Simulation summary

scalar-relativistic LDA run on an isolated pair of neutral Mg and Zr atoms, lowest electronic state found, relative to the separate atoms (remark: not checked against measurements) finished: interaction energy (0.5 Å apart) = 980.1 eV, interaction energy (0.6 Å apart) = 545.6 eV, interaction energy (0.7 Å apart) = 321.8 eV, interaction energy (0.8 Å apart) = 204.1 eV, interaction energy (0.9 Å apart) = 137.1 eV, interaction energy (1 Å apart) = 94.99 eV
scalar-relativistic MP2 run on pair of neutral Rb and Ir atoms in vacuum, lowest-energy state found, with respect to the isolated atoms (remark: not checked against measurements; lacks spin-orbit coupling, which matters here) finished: interaction energy (1.8 Å apart) = 2.871 eV, interaction energy (2 Å apart) = -0.012 eV, interaction energy (2.2 Å apart) = -0.699 eV, interaction energy (2.4 Å apart) = -1.368 eV
scalar-relativistic MP2 run on pair of neutral P and Au atoms in vacuum, lowest-energy state found, with respect to the isolated atoms (remark: not checked against measurements) finished: interaction energy (1.8 Å apart) = -0.310 eV, interaction energy (2 Å apart) = -2.067 eV
scalar-relativistic r2SCAN run on pair of neutral Cl and Sc atoms in vacuum, lowest-energy state found, with respect to the isolated atoms (remark: not checked against measurements) finished: interaction energy (0.45 Å apart) = 1074.4 eV, interaction energy (0.5 Å apart) = 808.4 eV, interaction energy (0.6 Å apart) = 488.0 eV, interaction energy (0.7 Å apart) = 314.1 eV, interaction energy (0.8 Å apart) = 198.0 eV, interaction energy (0.9 Å apart) = 122.7 eV